{"formula": "a shorted capacitor of wurtzite AlN (0001) between O-ended RuO2(101) electrodes", "case": "8 cation planes thick, rutile RuO2 strained to fit the film, single domain, polarized from bottom to top, with one N vacancy in the outermost layer at the bottom interface, one per 50 Å², neutral cell", "xc": "r²SCAN+rVV10", "remark": "not checked against measurements; an electrode reconstructed; the defect may be spread over several sites", "shortest vacancy–Ru distance after geometry optimization [Å]": 2.04, "shortest vacancy–O distance after geometry optimization [Å]": 2.14, "shortest vacancy–N distance after geometry optimization [Å]": 2.51}